the gas-phase protolysis HfCl4 + CH3C(O)OH → Hf(CH3C(O)O)Cl3 + HCl
functional: PBE0-D3(BJ)//ωB97X-D3(BJ)
remark: the same calculation in ωB97M-V missed its lab check on transition metals' reaction enthalpies
ΔH of reaction at 298 K: -11.6 kJ mol⁻¹

AlAs (F-43m) with O on 3.12% of the As sites (6.8×10²⁰ cm⁻³), periodic array of neutral dopants, at the undoped r2SCAN lattice, site symmetry 3m, no spin-orbit coupling
functional: r²SCAN
remark: not checked against measurements
O character at the bottom of the conduction band: 0.5 %
minority-spin CBM minus majority-spin CBM: 0.027 eV

surface reaction H2* + Cl* → HCl* + H* on the Al-terminated Ni2Al3(10-11) surface
functional: RPBE//rev-vdW-DF2
activation barrier with respect to the separately adsorbed reactants: 1.42 eV

w-AlN, Ti substitutional on Al complexed with a Li substitutional on Al, charge -2, spin 1/2, about Cs symmetry, nucleus: Al with 4 N at 1.83 to 1.90 Å, 2.95 Å from the atom with the most spin, mean of 2 alike
functional: DD-PBE0 on HSE06 geometries
remark: the isotropic part lacks core polarization
isotropic component of the aluminum-27 hyperfine interaction: 13.0 MHz
b(²⁷Al) = (A∥ − A_iso)/2: 0.58 MHz

cubic cobalt silicide CoSi2 (Fm-3m), Cr dissolved, chemical potentials bounded by the elemental phases or spontaneous vacancy formation, competing compounds not considered
functional: RPBE on r2SCAN geometries
remark: not checked against measurements
activation energy for interstitial diffusion at equilibrium under Co-rich conditions, referenced to the most stable site: 2.96 eV
activation energy for interstitial diffusion at equilibrium under Si-rich conditions, referenced to the most stable site: 2.96 eV

amorphous indium-zinc oxide (1:3 In:Zn), O atom (bonded to 2 In and 2 Zn; 3.67 Å from the defect) at an O vacancy holding two H (charge +2; as one H on metal and a hydroxyl; the missing O was bonded to 3 In and 1 Zn; nearest metals Zn at 1.7 Å, In at 2.0 Å, In at 2.6 Å, In at 3.0 Å and In at 3.6 Å)
functional: HSE06 on r2SCAN geometries
remark: such values missed their lab check; a learned potential made the glass
nuclear quadrupole coupling constant C_Q of ¹⁷O: 2.77 MHz

α-Al2O3 (R-3c), Zn substitutional on Al complexed with a Mg substitutional on Al, charge +1, spin 3/2, about C1 symmetry, nucleus: O with 3 Al at 1.84 to 1.96 Å and 1 Zn at 1.93 Å, 6.58 Å from the atom with the most spin
functional: DD-PBE0 on HSE06 geometries
isotropic part of the ¹⁷O hyperfine tensor: -9.87 MHz
electron–nuclear dipolar coupling constant T for ¹⁷O (A∥ = A_iso + 2T): -9.84 MHz
CQ(¹⁷O): -4.75 MHz
spin density integrated over the atom's Voronoi cell: 0.171 electrons

(2×1)-reconstructed diamond(100) surface, each dimer carbon bonded to a single H, etch step (*C)2(*CH)CH + H2O(g) → (*C)2CH(OH) + *CH2 (H2O breaking the C-C dimer bond), simulation box with 1.01 nm² in-plane area
functional: HSE06-D3(BJ)//r2SCAN+rVV10 with a ωB97M-V cluster correction
remark: not checked against measurements
adsorption energy ΔE_ads of the unreacted species (more negative = more strongly bound): -0.12 eV
ΔE_rxn from isolated reactants to product: 1.68 eV

cristobalite-like GeSe2 (I-42d), Mn substitutional on Ge
functional: DD-RSH-CAM
minimum Mn–Se interatomic distance in charge state +1: 2.53 Å
Mn off-site displacement, q = +1: 0.07 Å
minimum Mn–Se interatomic distance in charge state 0: 2.51 Å
Mn off-site displacement, q = 0: 0.28 Å
minimum Mn–Se interatomic distance in charge state -1: 2.51 Å
Mn off-site displacement, q = -1: 0.02 Å

Cl-terminated m-HfO2(-111) (9.2 Cl nm⁻²), reaction Hf* + 4 Cl* + 2 SMe2(g) → Hf vacancy + HfCl4(SMe2)2(g) at a top Hf atom (originally bonded to 4 O and 3 Cl), periodic surface cell, 1.31 nm² in area
functional: rev-vdW-DF2//r2SCAN+rVV10
remark: not checked against measurements; includes the strain of a crowded layer; may include a rearrangement of the surface
overall reaction energy per removed atom: -0.69 eV

dissociation of adsorbed SiHCl3 into adsorbed SiCl3 and H on Ni/Si-terminated NiSi(111) with 6.9 preadsorbed Cl atoms per nm², slab area 1.16 × 10⁻¹⁴ cm² per cell
functional: RPBE//rev-vdW-DF2
remark: the barrier may be too high, as the path starts above the reactants' lowest state; the layer rearranges into a higher form than its reference, and a lower one may exist; it binds differently on the clean surface
transition-state energy relative to that on the clean surface, both referenced to the gas phase: 1.47 eV

vacuum-separated Hf0.5Zr0.5O2 (100) slab containing 8 cation planes and constructed from the tetragonal structure (space group P42/nmc), hkl relative to a 3.6 Å × 3.6 Å × 5.2 Å cell, alternating Hf and Zr cation planes, each surface covered with 3 HF per 37 Å² cell
functional: r2SCAN+rVV10
remark: not checked against measurements; it may have no barrier to the lower form; sensitive to the arrangement of H; only metastable; the k-mesh can miss a band edge
ionization potential (IP) at the face with the higher vacuum level: 7.77 eV
surface ionization potential on the side where the vacuum level lies lower: 7.26 eV
electron affinity of the surface with the higher vacuum level: 3.39 eV
electron affinity of the surface with the lower vacuum level: 2.88 eV
theoretical VBM–CBM gap (counting any surface states): 4.38 eV

dimerized Ge(100)-(2×1) slab with one Ge–OH and one Ge–H bond per dimer (all Ge–OH on the same side of the row), band of the Ge-O stretch of OH bonded to Ge (2 modes per cell) at the reacting site after the step O-H* + HfCl4 → O-HfCl3* + HCl, computational cell 1.3 nm² in area
functional: GGA-PBEsol
remark: the product may have lower forms
intensity-weighted average harmonic wavenumber: 635 1/cm

hexagonal niobium nitride NbN (P-6m2), vacancy-mediated Ir diffusion, substitutional on the Nb site, paired with V_Nb
functional: RPBE on r2SCAN geometries
remark: not checked against measurements
Eb(solute–vacancy), with Eb > 0 for attraction: 1.47 eV

amorphous In-Ga-Zn-O (In:Ga:Zn = 3:1:1), O atom (bonded to 1 In, 1 Ga and 1 Zn; 3.93 Å from the defect) at interstitial H (charge -1; as a hydroxyl; nearest metals Ga at 2.4 Å, Zn at 2.5 Å, In at 2.6 Å, In at 2.8 Å and In at 2.9 Å)
functional: r²SCAN
remark: such values missed their lab check; a learned potential made the glass; it may ionize in a larger cell; metals trap two of the electrons, and in HSE06 such forms are almost never as stable as charge +1; includes a lasting rearrangement of the glass
nuclear quadrupole coupling constant C_Q of ¹⁷O: -3.76 MHz
quadrupolar asymmetry parameter ηQ: 0.57

tetragonal gallium aluminum antimonide GaAlSb2 (P-4m2), Ge substitutional on Al, ordered phase of the alloy, optimal growth conditions for incorporation, chemical potentials of 0 eV (Ge) and -0.48 eV (Al) relative to their elemental references
functional: r2SCAN+rVV10 with HSE06 band edges + a hydrogenic model with r2SCAN's band mass
remark: not converged with the cell's size; not checked against measurements
E_form at the VBM (q = 0): 1.02 eV